Computed values

| Formula | Space group | Case | Method | Remark | Result |
|---|---|---|---|---|---|
| anti-aligned PtSe2-on-GaSe bilayer in the AbbA CbA registry | - | stacking notation starts at the bottom, capitals mark anions, common in-plane lattice imposed on the layers | optB86b-vdW | not checked against measurements | valence band maximum with respect to the top-surface vacuum level -5.571 eV; conduction band edge Ec relative to the vacuum level on the upper side -4.491 eV |
| reaction Ru(Me-amd)(CO)2* → Ru(CO)2* + Me-amd* on Ru(0001) | - | Me-amd: N,N'-dimethylacetamidinate | harmonic transition-state theory on optB88-vdW//rev-vdW-DF2 | the same calculation in rev-vdW-DF2 missed its lab check on barriers; DFT didn't follow the whole path | log10 k_fwd (s⁻¹) at 200 °C 2.6; log10 k_fwd (s⁻¹) at 300 °C 4.7; log10 k_fwd (s⁻¹) at 400 °C 6.1; log10 of the backward rate constant in site⁻¹ s⁻¹ at 300 °C and unit coverages 4.7 |
| gaseous CHClI | - | name: chloroiodomethyl radical | ωB97X-D3(BJ) | - | Hirshfeld spin population ρ_spin(Cl) 0.17; Hirshfeld spin population ρ_spin(I) 0.14 |
| clean copper (111) surface | - | reaction SiMe2(C2H4CF3)(NMe2) → SiMe2(C2H4CF3)* + NMe2* (SiMe2(C2H4CF3)(NMe2) = (dimethylamino)dimethyl(3,3,3-trifluoropropyl)silane), simulation cell cross-section 0.88 nm² | RPBE//r2SCAN+rVV10 | r2SCAN+rVV10 missed its lab check on barriers; crowded by its periodic images | Ea from the adsorbed state 2.17 eV; TS energy relative to separated reactants 3.18 eV |
| scission of surface-bound Rh(CH2CHCH2)3 into surface-bound Rh(CH2CHCH2)2 and CH2CHCH2 on Rh(111) predosed with H to 12.7 atoms/nm² | - | cell cross-section 1.57 nm^2 | optB88-vdW//rev-vdW-DF2 | the same calculation in rev-vdW-DF2 missed its lab check on clean surfaces' barriers; any barrier to entering the layer is left out; DFT didn't follow the whole path | ETS − E(gas-phase reactant) -0.97 eV |
| monoclinic zirconium oxide | P21/c | molybdenum on the zirconium site (MoZr), total spin moment of 2 μB in the 0 charge state and 3 μB in the -1 charge state | HISS | from an extrapolated curve; such barriers missed their lab check, and real ones can be far lower | classical electron trapping barrier from configuration-coordinate potential energy curves, defect charge 0 before capture 0.02 eV |
| gaseous MoF(OH)⁺ | - | quartet, cation of: fluoro(hydroxo)molybdenum | ωB97X-D3(BJ) | - | vibrational wavenumber in the harmonic approximation (mode 1 out of 6, lowest first) 140 cm-1; vibrational wavenumber in the harmonic approximation (mode 2 out of 6, lowest first) 486 cm-1; vibrational wavenumber in the harmonic approximation (mode 3 out of 6, lowest first) 625 cm-1; vibrational wavenumber in the harmonic approximation (mode 4 out of 6, lowest first) 759 cm-1; vibrational wavenumber in the harmonic approximation (mode 5 out of 6, lowest first) 871 cm-1; vibrational wavenumber in the harmonic approximation (mode 6 out of 6, lowest first) 3767 cm-1 |
| the reaction AlI* → Al* + I* on Mo(111) | - | - | harmonic transition-state theory on rev-vdW-DF2 | this method missed its lab check on barriers; the saddle is mainly another motion than the bond's breaking | log10 k_fwd (s⁻¹) at 200 °C 11.7; log10 k_fwd (s⁻¹) at 300 °C 11.8; log10 k_fwd (s⁻¹) at 400 °C 11.9; log10 of the backward rate constant in site⁻¹ s⁻¹ at 300 °C and unit coverages 5.7; log10 of the reactive sticking probability at 300 °C 0.0 |